Computed values

At the PBE0-D3(BJ)/SMD//B3LYP-D4 level, the aqueous oxidation of the Ge-Si bond of GeH(SiH3)(OH)-SiH3 (a cluster model of SiGe) by H2O2 with F⁻ (3 further explicit waters, etchant at 1 mol/L, its parts already together, multistep oxidation) (remark: this method missed its lab check) shows a G(product complex) − G(separated reactants) at 25 °C of -409.0 kJ/mol.
At the r2SCAN-D4/SMD//B3LYP-D4 level, the aqueous cleavage of the Si-O bond of SiF-O at a corner of the prism Si6O9, on the edge between its two triangles, whose other corners bear H (a cluster model of SiO2) by water (helped by H3PO4) (3 additional explicit H₂O, etchant at 1 mol L⁻¹, associative reaction path) (remark: this method missed its lab check) shows a G(product complex) − G(separated reactants) at 25 °C of 8.6 kJ/mol.
According to LC-ωPBE-D3(BJ)/SMD//B3LYP-D4, the aqueous cleavage of the Ti-N bond of Ti(OOH)(OH)2-NHTi(OH)3 (a cluster model of titanium nitride in peroxide) by H2O2 (keeping its O-O bond) (3 further explicit waters, etchant at 1 mol/L, a path on which the metal first binds the new group) (remark: this method missed its lab check; includes the metal's uptake of water; the metal may hold too few waters; forms with a further bridge, which can be much lower, were left out) has a G(product complex) − G(separated reactants) at 25 °C of -106.0 kJ/mol.
At the ωB97M-V/SMD//B3LYP-D4 level, the aqueous cleavage of the Ge-Ge bond of Ge(OH)2-Ge on an edge of a ten-atom cage cut from germanium and capped with H, as on a (100) face (a cluster model of germanium) by HF2⁻ (3 additional explicit H₂O, etchant at 1 mol L⁻¹, associative reaction path) (remark: this method missed its lab check) shows a G(product complex) − G(separated reactants) at 25 °C of 16.7 kJ/mol.
At the ωB97M-V/SMD//B3LYP-D4 level, the B-O bond-breaking reaction of water with the borosilicate glass model B(OH)2-OSi(OH)3 in aqueous solution (extra explicit H2O: 2, medium: pure water, mechanism: associative) (remark: this method missed its lab check) shows a G(product complex) − G(separated reactants) at 25 °C of 10.7 kJ/mol.
At the ωB97M-V/C-PCM//B3LYP-D4 level, the aqueous cleavage of the Si-Sb bond of Si(OH)3-SbH2 (a cluster model of antimony-doped silicon) by HF (3 additional explicit H₂O, etchant at 1 mol L⁻¹, associative reaction path) (remark: this method missed its lab check) shows a G(product complex) − G(separated reactants) at 25 °C of -84.8 kJ/mol.
At the LC-ωPBE-D3(BJ)/SMD//B3LYP-D4 level, the H3PO4-assisted attack of water on Si(OH)3-OAl(OH)2(H2O) (a cluster representing aluminum silicate) that breaks the Si–O bond in aqueous solution (3 additional explicit H₂O, etchant at 1 mol L⁻¹, associative reaction path) (remark: this method missed its lab check; includes the metal's uptake of water; the metal may hold too few waters; forms with a further bridge, which can be much lower, were left out) shows a G(product complex) − G(separated reactants) at 25 °C of -10.5 kJ/mol.
According to PBE0-D3(BJ)/SMD//B3LYP-D4, B–N bond cleavage in B(NH2)2–NHB(NH2)2 (cluster model of BN) by aqueous OH⁻ (3 additional explicit H₂O, etchant at 1 mol L⁻¹, associative reaction path) (remark: this method missed its lab check) has a G(product complex) − G(separated reactants) at 25 °C of -2.1 kJ/mol.
At the ωB97M-V/C-PCM//B3LYP-D4 level, HO2⁻ oxidation of the Si-Si bond in SiH3-SiH3, a cluster model of silicon, in water (etchant conc. 1 M, multistep oxidation, 0 extra explicit H2O) (remark: this method missed its lab check; with so few waters the separated reactants lie too high, so the etchant seems too reactive) shows a G(product complex) − G(separated reactants) at 25 °C of -544.3 kJ/mol.
According to LC-ωPBE-D3(BJ)/SMD//B3LYP-D4, Ge-Ge bond cleavage in Ge(GeH3)(OH)2-GeH3 (a cluster model of germanium) by OH⁻ in aqueous solution (6 additional explicit H₂O, etchant at 1 mol L⁻¹, associative reaction path) (remark: this method missed its lab check) has a G(product complex) − G(separated reactants) at 25 °C of -14.0 kJ/mol.
According to r2SCAN-D4/SMD//B3LYP-D4, the aqueous cleavage of the Si-Si bond of SiH(OH)-Si on an edge of a ten-atom silicon cage capped with H, as on a (100) face (a cluster model of silicon), by HF2⁻ with NH4⁺ (1 M pre-complexed etchant, +3 explicit H2O, associative route) (remark: this method missed its lab check) has a G(product complex) − G(separated reactants) at 25 °C of -52.7 kJ/mol.